Simulation summary

Si [Fd-3m], Pd interstitial at the interstitial-type Frank partial dislocation, Burgers vector 1/3⟨111⟩, line along ⟨110⟩, fault plane (111), core structure: 5/7 ring, with every atom fourfold, one defect per 15.4 Å of line by HSE06 on r2SCAN geometries (remark: the same calculation in r2SCAN missed its lab check) -> E_b to the dislocation (q = 0, E_b > 0 attractive) 1.02 eV
SiC [F-43m], C vacancy at the undissociated screw dislocation, Burgers vector 1/2⟨110⟩, line along ⟨110⟩, core structure: glide set, reconstructed with a double period, one defect per 12.3 Å of line by HSE06 on r2SCAN geometries (remark: the same calculation in r2SCAN missed its lab check in Si; may include the metastable core's own relaxation) -> E_b to the dislocation (q = +2, E_b > 0 attractive) 2.17 eV, E_b to the dislocation (q = +1, E_b > 0 attractive) 2.80 eV, E_b to the dislocation (q = 0, E_b > 0 attractive) 3.22 eV
GaN [P63mc], Ge on Ga's site at the threading edge (a-type) dislocation, Burgers vector 1/3⟨11-20⟩, line along [0001], glide plane (1-100), core structure: 8 ring, one defect per 10.4 Å of line by dielectric-dependent r2SCAN hybrid on r2SCAN geometries (remark: the same calculation in r2SCAN missed its lab check in Si; the clean core has a lower form, which was corrected for) -> E_b to the dislocation (q = +1, E_b > 0 attractive) 0.55 eV
AlAs [F-43m], In_Al at the As core of the 30° Shockley partial dislocation, Burgers vector 1/6⟨112⟩, line along ⟨110⟩, glide plane (111), core structure: glide set, with its core atoms paired along the line, one defect per 16.1 Å of line by dielectric-dependent r2SCAN hybrid on r2SCAN geometries (remark: the same calculation in r2SCAN missed its lab check in Si) -> E_b to the dislocation (q = 0, E_b > 0 attractive) 0.19 eV